Task: estimate the PBE result for the C54 TiSi2 (100) surface (film thickness 4.8 Å).
Answer: vacuum work function 3.89 eV
When TiSi2 (Fddd) is measured, the work function is 4 eV (approximate mid-value of reported values).

Task: estimate the PBE result for the Fe (111) surface (Fm-3m) (film thickness 5.9 Å) (remark: doubtful).
Answer: vacuum work function 5.19 eV
Experimentally, Fe (Im-3m) has a work function of 4.3 eV (single crystal, (111) face).

Task: estimate the PBEsol result for the BaCuO2 (001) surface (Cmcm) (film thickness 4.0 Å).
Answer: electron affinity χ 3.45 eV

Q: What does PBE give for the L10 PdAu (110) surface (film thickness 6.0 Å)?
A: The N(E) within ~0.2 eV of EF is 1.104 states/eV per atom.

Task: estimate the PBE0 result for Bi2CoAlO6 (Pmm2) (remark: not the ground state).
Answer: calculated largest Eg near the Fermi energy 2.957 eV, calculated occupied-unoccupied gap 2.957 eV and largest single-site spin moment (m_max) 3.057 μ_B

Q: What does WC give for a neutral v_C center (6-fold site) in rhombohedral Al4C3 (R-3m) (biaxially strained by +1.5% in the (0001) plane, supercell of 49 atoms, aluminum-rich) (remark: doubtful: it includes the strain energy of another functional's geometry)?
A: The defect formation energy is 2.40 eV.

Task: estimate the optB88-vdW result for a Hg_In center (next to 9 Al, 4 Cu and 2 In) in CuInAl (Amm2) (dopant: Hg, 8.33%).
Answer: N(E) within ~0.4 eV of EF 0.338 states/eV per atom

Task: estimate the PBEsol result for the FeCoB2 (100) surface (I-4m2) (film thickness 4.4 Å).
Answer: magnetization M 0.44 μB per atom

Q: What does r2SCAN give for TiVMo6N8 (P-3m1)?
A: The N(E) within ~0.4 eV of EF is 0.456 states/eV per atom.

Q: What does rSCAN give for Ba2SrHf2TiO9 (Cmmm) (remark: doubtful: it includes the strain energy of another functional's geometry)?
A: The mixing enthalpy with respect to Cmmm Ba2SrTi3O9 and Cmmm Ba2SrHf3O9 is 5.102 meV per atom.

Task: estimate the PBEsol result for a neutral Be vacancy (site 5 of 5) in Be5ZnO6 (Cm) (36-atom cell) (remark: doubtful: the moment doesn't fit the electron count, so bands are partly filled on this k-mesh).
Answer: calculated largest Eg near the Fermi energy 4.778 eV and calculated occupied-unoccupied gap 0.000 eV

Q: What does PBEsol give for a neutral Hf interstitial in Hf3ZrO8 (P-42m) (24-atom cell)?
A: The calculated largest Eg near the Fermi energy is 2.209 eV and the calculated occupied-unoccupied gap is 1.108 eV.

Task: estimate the PBE+D3 result for a sheet of SnSSe (Cm) (1 layer) (remark: doubtful).
Answer: electron affinity χ 5.19 eV

Q: What does PBEsol give for Cu substituting for Mn in MnPtSb (P42/mmc) (25% Cu)?
A: The a is 4.222 angstrom, the unit-cell parameter c is 6.593 angstrom, the average distance from the dopant site to its 10 nearest neighbors is 2.930 angstrom and the volume change per atom is -1.252 %.

Task: estimate the PET-OMAD-S (machine-learned potential) result for the (11-20) surface of hcp Re (P63/mmc) (9.7 Å film).
Answer: surface energy σ 3.46 J m⁻²

Task: estimate the SevenNet-l3i5 (machine-learned potential) result for the SrAlGe (11-20) surface (P-6m2) (film thickness 8.6 Å).
Answer: surface energy σ 0.64 J m⁻²

Task: estimate the SCAN result for Zr3SnSi4S2O14 (Pm) (remark: doubtful: it includes the strain energy of another functional's geometry).
Answer: mixing enthalpy with respect to Cm Zr2Si2SO7 and Cm Sn2Si2SO7 -10.58 meV per atom

Task: estimate the r2SCAN+D3(BJ)-ATM result for a neutral v_La center in La2Al2I (P63/mmc) (40-atom supercell).
Answer: N(E) within ~0.4 eV of EF 0.446 states/eV per atom

Q: What does PBE give for a Se_P center (next to 3 Al and 1 Ga) in GaAl2PAs2 (Pm) (substituted fraction x = 1/4)?
A: The a is 6.974 angstrom, the b-axis length is 4.042 angstrom, the unit-cell parameter c is 9.835 angstrom, the average distance from the dopant site to its 4 nearest neighbors is 2.588 angstrom and the volume change per atom is 1.998 %.

Q: What does MACE-MPA-0 (machine-learned potential) give for a Bi_S center in wurtzite CdS (substituted fraction x = 1/18)?
A: The ΔE_sub is 2.11 eV.

Task: estimate the PBE0@PBE result for a neutral v_Te center (next to 3 Bi and 3 Ge) in a sheet of GeBiSbTe4 (28-atom supercell) (remark: doubtful: the step to a band edge, which was taken from another method's bands, may not hold here).
Answer: IP 5.49 eV

Task: estimate the PBEsol result for the ordered Si0.5Ge0.5 (001) surface (Pmma) (H-passivated thin film, t = 11.2 Å) (remark: doubtful: it includes the strain energy of another functional's geometry).
Answer: γ (relative to bulk and molecular H2) 0.569 J m⁻²

Task: estimate the rev-vdW-DF2 result for a sheet of WSeTe (P-3m1) (1 layer) (remark: doubtful).
Answer: IP 5.34 eV

Task: estimate the PBEsol result for the NbWO4 (100) surface (P-421m) (film thickness 4.9 Å).
Answer: vacuum work function 4.61 eV

Q: What does revPBE give for the MoFeGa (100) surface (I4mm) (film thickness 4.3 Å) (remark: doubtful)?
A: The vacuum work function is 3.63 eV.

Task: estimate the PBEsol result for L11 NiCu.
Answer: a 2.472 angstrom, unit-cell parameter c 12.21 angstrom, mass per unit volume 9.425 g cm⁻³, mean NN distance 2.472 angstrom and smallest interatomic separation 2.472 angstrom

Task: estimate the PET-OMAD-S (machine-learned potential) result for Ga substituting for Ge in GeSi3 (C2/m) (1 in 8).
Answer: ΔE_sub 0.18 eV

Task: estimate the r2SCAN result for a Ga_Ge center (site 2 of 2) in Pt3PdGe2Si2 (Pm) (dopant: Ga, 25%).
Answer: N(E) within ~0.4 eV of EF 0.228 states/eV per atom

Q: What does PBE give for YIn3Ga3AlN8 (Pm)?
A: The calculated band gap Eg is 0.62 eV.

Task: estimate the PBEsol result for the α-CuInSe2 (110) surface (film thickness 4.1 Å).
Answer: calculated band gap Eg 1.32 eV
Experiment gives bulk CuInSe2 (chalcopyrite, I-42d) a band gap of 1.02 eV (300 K).

Task: estimate the PBE result for a neutral Hf_Zr center in a sheet of Hf2ZrSeS5 (36-atom supercell).
Answer: IP 6.38 eV

Task: estimate the LDA result for the GaSn (10-10) surface (P63/mmc) (film thickness 7.6 Å).
Answer: N(E) within ~0.2 eV of EF 0.557 states/eV per atom